First-principles data

We ran DFT (PBEsol) on the (001) surface of PtBiS in P213 (12.6 Å film) and found that its electronic density of states near the Fermi level (within about 0.2 eV) is 0.323 states/eV per atom.

When Ta$_3$Nb$_4$Rh in P4/mmm is calculated with DFT (PBEsol), the electronic density of states near the Fermi level (within about 0.2 eV) is 0.950 states/eV per atom, the arithmetic mean of the Voigt and Reuss shear moduli is 50.30 GPa, the aggregate Young's modulus Y (VRH) is 139.6 GPa, the single-crystal elastic constant C11 is 270.8 GPa, the single-crystal elastic constant C12 is 186.6 GPa and the single-crystal elastic constant C13 is 163.5 GPa.

When Mg4Pd5Bi in P4/mmm is calculated with DFT (PBEsol), the electronic density of states near the Fermi level (within about 0.2 eV) is 0.376 states/eV per atom, the arithmetic mean of the Voigt and Reuss shear moduli is 28.74 GPa, the aggregate Young's modulus Y (VRH) is 79.06 GPa, the single-crystal elastic constant C11 is 120.2 GPa, the single-crystal elastic constant C12 is 108.9 GPa and the single-crystal elastic constant C13 is 86.00 GPa.

When TiBi$_2$ in I4/mcm is calculated with r2SCAN+rVV10, the electronic density of states near the Fermi level (within about 0.2 eV) is 0.519 states/eV per atom.

We ran r2SCAN+SOC on Au$_5$BiS$_4$ in P-1 and found that its electronic density of states near the Fermi level (within about 0.2 eV) is 0.066 states/eV per atom.

When a (0 1 0) slab of Sc$_2$CuGe$_2$ in C2/m (slab thickness = 6.0 Å) is calculated with DFT (r2SCAN), the electronic density of states near the Fermi level (within about 0.2 eV) is 0.631 states/eV per atom.

We ran r2SCAN+SOC on Ta$_2$NbP in Cmcm and found that its electronic density of states near the Fermi level (within about 0.2 eV) is 0.424 states/eV per atom.

We ran DFT (r2SCAN) on a (1 0 1) slab of CaCu$_8$As$_4$ in I4/m (slab thickness = 10.7 Å) and found that its electronic density of states near the Fermi level (within about 0.2 eV) is 0.393 states/eV per atom.

When RuRhZnSn in F-43m is calculated with r2SCAN+rVV10, the electronic density of states near the Fermi level (within about 0.2 eV) is 0.280 states/eV per atom and the average v$_F$ is 8.033 10⁵ m/s.

We ran r2SCAN+rVV10 on ZrTi$_5$ in P-62m and found that its electronic density of states near the Fermi level (within about 0.2 eV) is 1.012 states/eV per atom.

We ran hybrid DFT (HSE06) on Cu$_8$P in I4/mmm and found that its electronic density of states near the Fermi level (within about 0.2 eV) is 0.226 states/eV per atom.

We ran DFT (r2SCAN) on a (0 0 1) slab of Ti$_5$Mo in P-1 (slab thickness = 19.8 Å) and found that its electronic density of states near the Fermi level (within about 0.2 eV) is 1.322 states/eV per atom.

When a (1 1 0) slab of IrGe$_2$ in Fm-3m (slab thickness = 16.7 Å) is calculated with DFT-LDA, the electronic density of states near the Fermi level (within about 0.2 eV) is 0.446 states/eV per atom.

We ran DFT (r2SCAN) on a (0 1 0) slab of HfCoAs in Pnma (slab thickness = 9.4 Å) and found that its electronic density of states near the Fermi level (within about 0.2 eV) is 0.662 states/eV per atom.

When the (100) surface of Ti3Ge2 in P4/mbm (6.7 Å film) is calculated with DFT (r2SCAN), the electronic density of states near the Fermi level (within about 0.2 eV) is 1.215 states/eV per atom.

When a (1 0 0) slab of CrAu$_8$Ag$_2$ in P-1 (slab thickness = 9.8 Å) is calculated with DFT (PBEsol) (remark: not the ground state), the electronic density of states near the Fermi level (within about 0.2 eV) is 0.410 states/eV per atom, the spin polarization near the Fermi level is 0.31 % and the max. atomic spin moment m$_s$ is 3.606 Bohr magnetons.

When a (1 0 0) slab of PdCuAsO in P4/nmm (slab thickness = 5.8 Å) is calculated with DFT (PBEsol), the electronic density of states near the Fermi level (within about 0.2 eV) is 0.709 states/eV per atom.

When a (1 0 0) slab of In$_5$Al in Cmmm (slab thickness = 10.1 Å) is calculated with HSEsol (remark: doubtful), the electronic density of states near the Fermi level (within about 0.2 eV) is 0.329 states/eV per atom.

We ran DFT (PBEsol) on a (11-20) slab of HfNb$_2$WN$_4$ in P-6m2 (slab thickness = 4.5 Å) and found that its electronic density of states near the Fermi level (within about 0.2 eV) is 0.411 states/eV per atom.

When a (0 0 1) slab of beta-FeB in Pnma (slab thickness = 5.9 Å) is calculated with DFT (PBEsol), the electronic density of states near the Fermi level (within about 0.2 eV) is 0.610 states/eV per atom, the spin polarization near the Fermi level is -50.37 % and the max. atomic spin moment m$_s$ is 1.944 Bohr magnetons.

When a (0 1 0) slab of Sc$_2$Pt$_4$AlGe in Amm2 (slab thickness = 5.3 Å) is calculated with optB88-vdW, the electronic density of states near the Fermi level (within about 0.2 eV) is 0.573 states/eV per atom.

When a (0 1 0) slab of CaNi$_2$P$_4$ in Fddd (slab thickness = 9.2 Å) is calculated with DFT (PBEsol), the electronic density of states near the Fermi level (within about 0.2 eV) is 0.463 states/eV per atom.

We ran rev-vdW-DF2 on the (100) surface of BaZn2AlSn in I4mm (11.5 Å film) and found that its electronic density of states near the Fermi level (within about 0.2 eV) is 0.368 states/eV per atom.

When a (1 1 0) slab of MnCo$_3$Al$_4$ in P4/mmm (slab thickness = 8.0 Å) is calculated with DFT (r2SCAN), the electronic density of states near the Fermi level (within about 0.2 eV) is 0.503 states/eV per atom, the spin polarization near the Fermi level is -20.61 % and the max. atomic spin moment m$_s$ is 3.416 Bohr magnetons.